Calculated properties

| crystal | space group | system | functional | result |
|---|---|---|---|---|
| rhombohedral ordered Mg0.4Zn0.6S0.2Se0.8 | R3m | (10-10) in-plane biaxial strain of +0.8% | DFT-PBEsol | strain energy 0.904 meV atom⁻¹; direction-averaged in-plane stress σip (positive for tension) 0.780 GPa |
| tetragonal ordered Mg0.5Zn0.5Se0.25Te0.75 | P-4m2 | shear strain of +1.5% between the [100] and [001] directions | OFR2 | strain energy 0.392 meV atom⁻¹; shear stress 0.312 GPa |
| rhombohedral ordered MgS0.5Se0.5 | R-3m | (0001) in-plane biaxial strain of -0.5% | DFT-PBEsol | strain energy 0.472 meV atom⁻¹; direction-averaged in-plane stress σip (positive for tension) -0.778 GPa |
| NiAs-type MgSe | P63/mmc | (0001) in-plane biaxial strain of +0.75% | r2SCAN+D3(BJ) | strain energy 1.121 meV atom⁻¹; direction-averaged in-plane stress σip (positive for tension) 1.209 GPa |
| spinel Mg2SiO4 | - | +3% biaxial (110) strain at constant perpendicular cell length | SCAN+rVV10 | strain energy 23.23 meV atom⁻¹; direction-averaged in-plane stress σip (positive for tension) 12.97 GPa |
| trigonal Ge2Si | P-3m1 | (0001) in-plane biaxial strain of -0.75% | DFT-PBEsol | strain energy 1.457 meV atom⁻¹; direction-averaged in-plane stress σip (positive for tension) -1.444 GPa |
| trigonal NaCaLaF6 | P3 | (0001) in-plane biaxial strain of -3% | DFT-PBEsol | strain energy 9.606 meV atom⁻¹; direction-averaged in-plane stress σip (positive for tension) -4.002 GPa |
| tetragonal WO3 | P4/nmm | -3.6% biaxial (100) strain at constant perpendicular cell length | MS-PBEl | strain energy 46.16 meV atom⁻¹; direction-averaged in-plane stress σip (positive for tension) -15.50 GPa |
| hcp Ru | P63/mmc | under uniaxial strain of -3% in the [11-20] direction | GFN1-xTB (tight binding) | strain energy 16.84 meV atom⁻¹; uniaxial stress σ (positive in tension) -13.45 GPa |
| orthorhombic ZrO2 | Pca21 | +1% biaxial (010) strain at constant perpendicular cell length | rigid-ion Morse (force field) | strain energy 4.535 meV atom⁻¹; direction-averaged in-plane stress σip (positive for tension) 6.172 GPa |
| hexagonal WN2 | P-6m2 | +2.4% biaxial (10-10) strain at constant perpendicular cell length | DFT-PBEsol | strain energy 32.70 meV atom⁻¹; direction-averaged in-plane stress σip (positive for tension) 21.89 GPa |
| trigonal In2AlN3 | P3m1 | under uniaxial strain of -1% in the [0001] direction | DFT (r2SCAN) | strain energy 1.307 meV atom⁻¹; uniaxial stress σ (positive in tension) -2.832 GPa |
| tetragonal Al3PSb2 | I-4m2 | +1% biaxial (110) strain at constant perpendicular cell length | PET-OMAD-S+D3(BJ) (machine-learned potential) | strain energy 2.175 meV atom⁻¹; direction-averaged in-plane stress σip (positive for tension) 1.358 GPa |
| orthorhombic SrSnO3 | Cmcm | under uniaxial strain of +1.6% in the [100] direction | rigid-ion Morse (force field) | strain energy 2.801 meV atom⁻¹; uniaxial stress σ (positive in tension) 4.177 GPa |
| rhombohedral TeSe2 | R-3m | +3% biaxial (0001) strain at constant perpendicular cell length | r2SCAN+D3(BJ) | strain energy 15.11 meV atom⁻¹; direction-averaged in-plane stress σip (positive for tension) 2.756 GPa |
| rhombohedral Sb2Se2Te | R-3m | shear strain of +4.5% between the [11-20] and [0001] directions | DFT (LDA) | strain energy 6.956 meV atom⁻¹; shear stress 1.763 GPa |
| monoclinic Sc3BiSeTe5 | Cm | (100) in-plane biaxial strain of +2% | rVV10 | strain energy 5.867 meV atom⁻¹; direction-averaged in-plane stress σip (positive for tension) 1.476 GPa |
| monoclinic Li2HgSnSeTe3 | Cm | under uniaxial strain of +2.4% in the [010] direction | PET-OMat-S (machine-learned potential) | strain energy 1.998 meV atom⁻¹; uniaxial stress σ (positive in tension) 0.822 GPa |
| pyrite-type PbO2 | Pa-3 | shear strain of +3% between the [110] and [001] directions | PET-MAD-S 1.6+D3(BJ) (machine-learned potential) | strain energy 2.682 meV atom⁻¹; shear stress 2.273 GPa |
| orthorhombic ordered Sc0.25Ga0.5Al0.25N | Cmmm | (010) in-plane biaxial strain of +2% | DFT (r2SCAN) | strain energy 8.228 meV atom⁻¹; direction-averaged in-plane stress σip (positive for tension) 6.663 GPa |
| tetragonal ordered Mg0.2Hg0.8S0.2Te0.8 | I-4m2 | (001) in-plane biaxial strain of -0.75% | r2SCAN+D4 | strain energy 0.441 meV atom⁻¹; direction-averaged in-plane stress σip (positive for tension) -0.290 GPa |
| tetragonal Si3CGe2 | I-4m2 | uniaxially strained by -3.6% along [110], zero transverse strain | PET-OMAD-S (machine-learned potential) | strain energy 11.18 meV atom⁻¹; uniaxial stress σ (positive in tension) -5.923 GPa |
| rhombohedral Sn2O3 | R-3 | (0001) in-plane biaxial strain of +2.4% | rVV10 | strain energy 9.820 meV atom⁻¹; direction-averaged in-plane stress σip (positive for tension) 3.740 GPa |
| GaSb-I | - | shear strain of +4.5% between the [110] and [001] directions | DFT-PBEsol | strain energy 6.786 meV atom⁻¹; shear stress 1.738 GPa |
| half-Heusler TiCoSb | F-43m | uniaxially strained by -3% along [110], zero transverse strain | DFT (r2SCAN) | strain energy 13.06 meV atom⁻¹; uniaxial stress σ (positive in tension) -8.578 GPa |
| Cd2Zn3S3Se2 | Imm2 | +3% biaxial strain in the (010) plane | DFT (r2SCAN) | strain energy 14.60 meV atom⁻¹; direction-averaged in-plane stress σip (positive for tension) 3.333 GPa |
| tetragonal Ir3In2Al | P4/mmm | +3.6% biaxial (001) strain at constant perpendicular cell length | PET-OMat-S (machine-learned potential) | strain energy 47.72 meV atom⁻¹; direction-averaged in-plane stress σip (positive for tension) 12.14 GPa |
| orthorhombic TiFe2Co2Au | Imm2 | +2% biaxial (001) strain at constant perpendicular cell length | CHGNet 0.3.0 (machine-learned potential) | strain energy 9.518 meV atom⁻¹; direction-averaged in-plane stress σip (positive for tension) 5.537 GPa |
| gamma-GeTe | - | (001) in-plane biaxial strain of +2% | r2SCAN+rVV10 | strain energy 4.558 meV atom⁻¹; direction-averaged in-plane stress σip (positive for tension) 1.286 GPa |
| tetragonal TiRh2Al3 | P4/mmm | (001) in-plane biaxial strain of -0.75% | PET-OMat-S (machine-learned potential) | strain energy 1.176 meV atom⁻¹; direction-averaged in-plane stress σip (positive for tension) -1.747 GPa |
| rhombohedral ordered Sn0.25Si0.75 | R3m | (0001) in-plane biaxial strain of +1.6% | DFT (r2SCAN) | strain energy 6.501 meV atom⁻¹; direction-averaged in-plane stress σip (positive for tension) 2.692 GPa |
| 3R beta-CuCNS | R3m | under uniaxial strain of +1% in the [11-20] direction | BLYP | strain energy 0.199 meV atom⁻¹; uniaxial stress σ (positive in tension) 0.320 GPa |